First-principles data

1. Ba2Cu2BiAs (P-6m2, hexagonal), 1 + 1 superlattice: rev-vdW-DF2 density of electronic states g(E) within roughly 0.4 eV on either side of the Fermi level 0.286 states/eV per atom
2. TiRhCu (Cmcm, orthorhombic): DFT-PBEsol density of electronic states g(E) within roughly 0.4 eV on either side of the Fermi level 0.532 states/eV per atom
3. Ag4SbBi (F-43m): r2SCAN+D3(BJ)-ATM density of electronic states g(E) within roughly 0.4 eV on either side of the Fermi level 0.353 states/eV per atom
4. PdAu4 (Immm, orthorhombic): M11-L density of electronic states g(E) within roughly 0.4 eV on either side of the Fermi level 0.260 states/eV per atom
5. SrMg3Ag2 (P6/mmm, hexagonal): DFT-PBEsol density of electronic states g(E) within roughly 0.4 eV on either side of the Fermi level 0.524 states/eV per atom
6. Y2SnGe (Amm2, orthorhombic), 1 + 1 superlattice: vdW-DF-C09 density of electronic states g(E) within roughly 0.4 eV on either side of the Fermi level 0.539 states/eV per atom
7. Ta2WTi (P4/mmm): DFT-PBEsol density of electronic states g(E) within roughly 0.4 eV on either side of the Fermi level 1.331 states/eV per atom, Hill-averaged shear modulus G_H 46.17 GPa, E_VRH 128.3 GPa, elastic modulus C11 280.1 GPa, elastic modulus C12 165.1 GPa, elastic modulus C13 152.7 GPa
8. MnCo3Ga2 (Cmmm, orthorhombic): LDA (VWN) density of electronic states g(E) within roughly 0.4 eV on either side of the Fermi level 0.703 states/eV per atom, spin polarisation near the Fermi level 36.91 %, largest local spin magnetic moment μ_spin 2.739 μ_B